DFT-r2SCAN run on silver iridium fluoride Ag2IrF7 (space group C2/c, No. 15) finished: electron effective mass m_e* along the b direction = 2.1 m0, effective electron mass at 4° to the a* axis = 7.5 m0, electron effective mass along a direction 4° from [001] = 43 m0
DFT-r2SCAN run on BaAg(SeO3)2 (space group C2/c) finished: electron effective mass m_e* along the b direction = 2.0 m0, effective electron mass at 22° to the a* axis = 30 m0
DFT-r2SCAN run on Ag2PbTiF8 (space group P2/m) finished: electron effective mass m_e* along the b direction = 3.2 m0, effective mass of electrons at an angle of 7° to the crystallographic a axis = 8.8 m0, m_e* (7° from c*) = 15 m0
DFT-r2SCAN run on strontium tungsten nitride Sr3WN4 (space group C2/c, No. 15) finished: electron effective mass along a direction 15° from [001] = 0.78 m0, effective electron mass at 15° to the a* axis = 0.93 m0, electron effective mass m_e* along the b direction = 1.1 m0